BiSb2Te4 (R-3m) by r2SCAN, intrinsic part, bands filled at 300 K -> collinear spin Hall conductivity from r2SCAN with spins parallel to the spin current 13 ħ/e S/cm, r2SCAN SHC 134 ħ/e S/cm
Ca2YSe3 (P-3m1) by r2SCAN, intrinsic part, bands filled at 300 K -> collinear spin Hall conductivity from r2SCAN with spins parallel to the spin current 0 ħ/e S/cm, r2SCAN SHC -3 ħ/e S/cm
InSb2Te (P4/mmm) by r2SCAN, intrinsic part, bands filled at 300 K -> collinear spin Hall conductivity from r2SCAN with spins parallel to the spin current 191 ħ/e S/cm, r2SCAN SHC -125 ħ/e S/cm
SrGaSn (P6_3/mmc) by r2SCAN, intrinsic part, bands filled at 300 K -> collinear spin Hall conductivity from r2SCAN with spins parallel to the spin current 5 ħ/e S/cm, r2SCAN SHC 19 ħ/e S/cm
1T-HfTe2 by r2SCAN, intrinsic part, bands filled at 300 K -> collinear spin Hall conductivity from r2SCAN with spins parallel to the spin current 66 ħ/e S/cm, r2SCAN SHC -21 ħ/e S/cm
ScNb3C4 (Cmmm) by r2SCAN, intrinsic part, bands filled at 300 K -> collinear spin Hall conductivity from r2SCAN with spins parallel to the spin current 108 ħ/e S/cm, r2SCAN SHC -177 ħ/e S/cm
ZrBi2H (R3m) by r2SCAN, intrinsic part, bands filled at 300 K -> collinear spin Hall conductivity from r2SCAN with spins parallel to the spin current 51 ħ/e S/cm, r2SCAN SHC 6 ħ/e S/cm
Pd2NbAl (P4/mmm) by r2SCAN, intrinsic part, bands filled at 300 K -> collinear spin Hall conductivity from r2SCAN with spins parallel to the spin current 206 ħ/e S/cm, r2SCAN SHC 194 ħ/e S/cm
Sc2InC (P6_3/mmc) by r2SCAN, intrinsic part, bands filled at 300 K -> collinear spin Hall conductivity from r2SCAN with spins parallel to the spin current 63 ħ/e S/cm, r2SCAN SHC 29 ħ/e S/cm
Ir4Cu (I4/m) by r2SCAN, intrinsic part, bands filled at 300 K -> collinear spin Hall conductivity from r2SCAN with spins parallel to the spin current 243 ħ/e S/cm, r2SCAN SHC 322 ħ/e S/cm
LaHg2 (P6/mmm) by r2SCAN, intrinsic part, bands filled at 300 K -> collinear spin Hall conductivity from r2SCAN with spins parallel to the spin current 184 ħ/e S/cm, r2SCAN SHC 162 ħ/e S/cm
delta-TaN by r2SCAN, intrinsic part, bands filled at 300 K -> collinear spin Hall conductivity from r2SCAN with spins parallel to the spin current 0 ħ/e S/cm, r2SCAN SHC -272 ħ/e S/cm
Hf5Sn3B (P6_3/mcm) by r2SCAN, intrinsic part, bands filled at 300 K -> collinear spin Hall conductivity from r2SCAN with spins parallel to the spin current 285 ħ/e S/cm, r2SCAN SHC -412 ħ/e S/cm
Ti2PbC MAX phase by r2SCAN, intrinsic part, bands filled at 300 K -> collinear spin Hall conductivity from r2SCAN with spins parallel to the spin current 123 ħ/e S/cm, r2SCAN SHC -149 ħ/e S/cm
alpha-Ta2C (P-3m1) by r2SCAN, intrinsic part, bands filled at 300 K -> collinear spin Hall conductivity from r2SCAN with spins parallel to the spin current 78 ħ/e S/cm, r2SCAN SHC -1178 ħ/e S/cm
1T-TiS2 (P-3m1) by r2SCAN, intrinsic part, bands filled at 300 K -> collinear spin Hall conductivity from r2SCAN with spins parallel to the spin current 6 ħ/e S/cm, r2SCAN SHC 5 ħ/e S/cm